{"compound": "Nb2MnPd", "space_group": "No. 123", "method": "DFT (r2SCAN)", "absorption of a small sphere in water (400 to 700 nm) [μm²/μm³]": 12, "absorption of a small sphere in water (700 to 1350 nm) [μm²/μm³]": 3.6}
{"compound": "K8SrTe6", "space_group": "No. 121", "method": "r²SCAN+rVV10", "absorption of a small sphere in water (400 to 700 nm) [μm²/μm³]": 0.71, "absorption of a small sphere in water (700 to 1350 nm) [μm²/μm³]": 15}
{"compound": "Rh2HfSn", "space_group": "No. 139", "method": "DFT (r2SCAN)", "absorption of a small sphere in water (400 to 700 nm) [μm²/μm³]": 9.9, "absorption of a small sphere in water (700 to 1350 nm) [μm²/μm³]": 3.5}
{"compound": "Mg2Cu5Zn5", "space_group": "Pmmm", "method": "DFT (r2SCAN)", "absorption of a small sphere in water (400 to 700 nm) [μm²/μm³]": 20, "absorption of a small sphere in water (700 to 1350 nm) [μm²/μm³]": 2.7}
{"compound": "HfGaSn", "space_group": "Cmcm", "method": "DFT (r2SCAN)", "absorption of a small sphere in water (400 to 700 nm) [μm²/μm³]": 11, "absorption of a small sphere in water (700 to 1350 nm) [μm²/μm³]": 4.6}
{"compound": "Zr4CuAs", "space_group": "P4/mcc", "method": "DFT (r2SCAN)", "absorption of a small sphere in water (400 to 700 nm) [μm²/μm³]": 17, "absorption of a small sphere in water (700 to 1350 nm) [μm²/μm³]": 4.8}
{"compound": "TiTaMnFe", "space_group": "No. 216", "method": "DFT (r2SCAN)", "absorption of a small sphere in water (400 to 700 nm) [μm²/μm³]": 6.7, "absorption of a small sphere in water (700 to 1350 nm) [μm²/μm³]": 2.4}
{"compound": "La6Sn3O2", "space_group": "No. 139", "method": "DFT (r2SCAN)", "absorption of a small sphere in water (400 to 700 nm) [μm²/μm³]": 17, "absorption of a small sphere in water (700 to 1350 nm) [μm²/μm³]": 6.7}